formula, case, functional, remark, result
"NH2/NH-terminated β-Si3N4(0001) (6.0 and 6.0 nm⁻², respectively)", "reaction N-H* + LaCp3 → N-La(C5H5)2* + CpH (first ligand exchange), A_cell = 1.50 nm²", HSE06-D3(BJ)//r²SCAN+rVV10, -, "computed band gap of the thin slab before the reaction step (surface states included) 4.14 eV; energy of the slab's highest occupied state with respect to vacuum prior to reaction -4.87 eV; pre-reaction slab LUMO (vs. vacuum) -0.73 eV; computed post-reaction bandgap of the thin slab with surface states included and any volatile product desorbed 4.25 eV; ε_HOMO of the product slab relative to the vacuum level after removal of any volatile product -5.48 eV; E_LUMO − E_vac of the slab after reaction, with any gaseous byproduct removed -1.23 eV"
bare α-Al2O3(1-102) slab, "etch step *AlF2 + HF(g) → *AlF2-F + H (on 1 O), where F is shared with Al (HF splitting its H-F bond; once the site has reacted with 2 HF), A_cell = 1.22 nm²", HSE06-D3(BJ)//r²SCAN+rVV10, the saddle covers only a later part of the step, computed energy gap Eg of the thin slab with its surface states at the transition state 5.78 eV
"hydroxylated α-cristobalite SiO2(101) (single silanols, 4.9 OH/nm²)", "reaction O-NbF4* + H2O → O-NbF3(OH)* + HF (co-reactant's ligand exchange; following O-H* + NbF5 → O-NbF4* + HF; the grafted Nb is bonded to one O and one OH of the surface), A_cell = 1.63 nm²", HSE06-D3(BJ)//r²SCAN+rVV10, -, computed band gap of the thin slab before the reaction step (surface states included) 5.40 eV; energy of the slab's highest occupied state with respect to vacuum prior to reaction -9.33 eV; pre-reaction slab LUMO (vs. vacuum) -3.93 eV; computed band gap Eg of the thin slab with surface states at the transition-state geometry 5.91 eV; computed post-reaction bandgap of the thin slab with surface states included and any volatile product desorbed 5.58 eV; ε_HOMO of the product slab relative to the vacuum level after removal of any volatile product -9.24 eV
"Ge(110), with one H on each top Ge atom", "etch step (*Ge)(*GeH)GeF2 + HF(g) + HF(g) → (*Ge)GeF3 + *GeH2 + HF(g) (HF breaking the Ge-Ge chain bond, with a second HF as the proton's relay; once the site has reacted with 1 HF), 1.36 nm² cell", r²SCAN+rVV10, "its k-points omit Γ, so the gap may be too wide", "computed initial thin-slab band gap including surface states 2.04 eV; computed energy gap Eg of the thin slab with its surface states at the transition state 1.05 eV; computed Eg (thin slab with surface states, after the step, any gaseous product desorbed) 1.78 eV"
otherwise passivated Si(110):H surface, "reaction SnH3* + H* → SnH2* + H2(g) (elimination from an adsorbed fragment; the group's H leaves with the other site's H) at two bonded surface atoms (Ge-SnH3 and Ge-H), A_cell = 1.25 nm²", HSE06-D3(BJ)//r²SCAN+rVV10, "its k-points omit Γ, so the gap may be too wide", computed band gap of the thin slab before the reaction step (surface states included) 2.48 eV; energy of the slab's highest occupied state with respect to vacuum prior to reaction -5.57 eV; pre-reaction slab LUMO (vs. vacuum) -3.09 eV; computed band gap Eg of the thin slab with surface states at the transition-state geometry 1.85 eV
"hydroxylated monoclinic ZrO2(-111), with 2.3 terminal OH, 2.3 bridging OH and 2.3 H2O per nm²", "reaction O-H* + Si2Cl6 → O-Si(SiCl3)Cl2* + HCl (first ligand exchange; SiCl3 = trichlorosilyl), 1.33 nm² cell", HSE06-D3(BJ)//r²SCAN+rVV10, other bonds change too, "computed post-reaction bandgap of the thin slab with surface states included and any volatile product desorbed 5.55 eV; ε_HOMO of the product slab relative to the vacuum level after removal of any volatile product -7.58 eV; E_LUMO − E_vac of the slab after reaction, with any gaseous byproduct removed -2.03 eV"
Si(110):F (1 F per top Si), "etch step (*Si)(*SiF)2SiF + Cl(g) → (*Si)(*SiF)SiClF + *SiF• (Cl• breaking the Si-Si chain bond), A_cell = 1.25 nm²", HSE06-D3(BJ)//r²SCAN+rVV10, "its k-points omit Γ, so the gap may be too wide", "computed initial thin-slab band gap including surface states 2.43 eV; energy of the highest occupied state of the initial slab, referenced to vacuum -7.38 eV; E_LUMO (slab, before reaction, vs. vacuum) -4.95 eV"
bare m-HfO2(-111), "reaction MeOH → OMe* + H* (dissociative adsorption), A_cell = 1.31 nm²", HSE06-D3(BJ)//r²SCAN+rVV10, -, computed band gap of the thin slab before the reaction step (surface states included) 5.62 eV; energy of the slab's highest occupied state with respect to vacuum prior to reaction -7.55 eV; pre-reaction slab LUMO (vs. vacuum) -1.94 eV; computed band gap Eg of the thin slab with surface states at the transition-state geometry 5.62 eV; computed E_LUMO − E_HOMO of the thin slab with the products on the surface (surface states counted) 5.44 eV